DFT results

| Crystal | System | Method | Remark | Result |
|---|---|---|---|---|
| clean GaN(0001)-2×2 with Ga adatoms | band of the Ga-O stretch of OH bonded to Ga (one mode per cell) at the reacting site after the step H2O(g) → OH* + H* (at an adatom and the nearest rest atom (bare Ga and bare Ga)), A_cell = 1.0 nm² | DFT (PBEsol) | not checked against measurements; the product may have lower forms | IR intensity per cell from the dynamic dipole normal to the surface 8.5 km/mol |
| Si(100)-(2×1) with coadsorbed NH2 and H (one pair per dimer, all NH2 along one edge of the dimer row) | band of the symmetric N-H stretch of NH2 bonded to Si (4 modes per cell) at the reacting site before the step N-H* + MoO2Cl2 → N-MoO2Cl* + HCl, A_cell = 1.2 nm² | rev-vdW-DF2 | not checked against measurements | IR intensity per cell from the dynamic dipole normal to the surface 14 km/mol |
| AlN(0001) slab with its topmost Al atoms present as 75% Al–OH and 25% Al–H2O | band of the torsion of OH2 bonded to Al (mixed with the Al-O stretch of OH bonded to Al; bend of OH bonded to Al; one mode per cell), A_cell = 1.0 nm² | DFT (PBEsol) | not checked against measurements; the slab has an unscreened polarization field; rough, from few k-points | integrated IR absorption intensity per cell, summed over both in-plane polarisations 220 km/mol |
| Q³ α-cristobalite SiO2(101) surface (4.9 SiOH nm⁻²) | band of the bend of OH bonded to Si (mixed with the skeletal bend at CH bonded to two C and Hf; Si-O stretch of OH bonded to Si; the lower in wavenumber of 2 such; one mode per cell) at the reacting site after the step O-H* + Hf(MeCp)2Me(OMe) → O-Hf(MeCp)2(OMe)* + CH4, A_cell = 1.6 nm² | rev-vdW-DF2 | not checked against measurements; the product may have lower forms | IR intensity per cell from the dynamic dipole normal to the surface 34 km/mol |
| β-Si3N4(0001) covered with NH2 (6.0 nm⁻²) and NH (6.0 nm⁻²) | band of the skeletal bend at CH bonded to two C and Hf (the lower in wavenumber of 2 such; 2 modes per cell) at the reacting site after the step N-H* + HfCp(NMe2)3 → N-Hf(C5H5)(NMe2)2* + HNMe2, A_cell = 1.5 nm² | r²SCAN+rVV10 | not checked against measurements; the product may have lower forms | IR intensity per cell from the dynamic dipole normal to the surface 0.1 km/mol |
| Ge(100)-(2×1), with one OH and one H on each dimer, and every OH on the same side of the row | band of the O-H stretch of OH bonded to Ge (4 modes per cell), 1.3 nm² cell | r²SCAN+rVV10 | not checked against measurements; this method's intensities are noisy on Si and Ge, and weak ones by twofold or more | IR intensity per cell from the dynamic dipole normal to the surface 76 km/mol |
| hydroxylated m-ZrO2(-111) (per nm²: 2.3 terminal OH, 2.3 μ-OH, 2.3 H2O) | band of the rock of OH2 bonded to Zr (mixed with the wag of OH2 bonded to Zr; bend of OH bonded to two Zr; one mode per cell), A_cell = 1.3 nm² | DFT (PBEsol) | not checked against measurements; rough, from few k-points | integrated IR absorption intensity per cell, summed over both in-plane polarisations 210 km/mol |
| surface-hydroxylated α-Al2O3(0001) with bridge-bonded OH at an areal density of 15.3 nm⁻² | band of the O-H stretch of hydrogen-bonded OH bonded to two Al (the higher in wavenumber of 2 such; one mode per cell) at the reacting site after the step O-H* + Hf(OMe)4 → O-Hf(OMe)3* + MeOH, A_cell = 1.4 nm² | DFT (PBEsol) | not checked against measurements; the product may have lower forms; rough, from few k-points | integrated IR absorption intensity per cell, summed over both in-plane polarisations 340 km/mol |
| amorphous HfO2 with 6.7 OH per nm² | band of the O-H stretch of OH bonded to two Hf (the highest in wavenumber of 3 such; one mode per cell), 1.2 nm² cell | rev-vdW-DF2 | not checked against measurements; one small patch, and a learned potential made the glass | IR intensity per cell from the dynamic dipole normal to the surface 41 km/mol |
| clean (0001) surface of ruthenium | band of the antisymmetric deformation of CH3 bonded to C (2 modes per cell) at the reacting site after the step EtSH → SEt* + H* (EtSH dissociates at a bond to H), A_cell = 1.0 nm² | rev-vdW-DF2 | not checked against measurements; the product may have lower forms | IR intensity per cell from the dynamic dipole normal to the surface 3.7 km/mol |
| (2×1)-reconstructed Si0.5Ge0.5(100) surface with each dimer atom capped by a single H | band of the Si-Si stretch of Si bonded to three C and Si (mixed with the motion of the slab's own bonds; one mode per cell) at the reacting site after the step Si-H* + SiMe3(NMe2) → Si-SiMe3* + HNMe2, A_cell = 1.2 nm² | DFT (PBEsol) | not checked against measurements; one random arrangement of the alloy; the product may have lower forms; rough, from few k-points | integrated IR absorption intensity per cell, summed over both in-plane polarisations 9.4 km/mol |